Simulation summary

According to r²SCAN+rVV10, R-3m Ti5Al2C3(0001) on Im-3m Nb(111) has a work of separation W_sep of 3.73 J/m2, a shortest interfacial contact distance of 2.66 angstrom and a work function difference (film minus the substrate) of 0.901 eV. According to r²SCAN+rVV10, Fm-3m MgO(100) on Imma BaPbO3(121) has a work of separation W_sep of 0.775 J/m2, a shortest interfacial contact distance of 2.07 angstrom and a dipole potential step across the interface of -0.777 eV.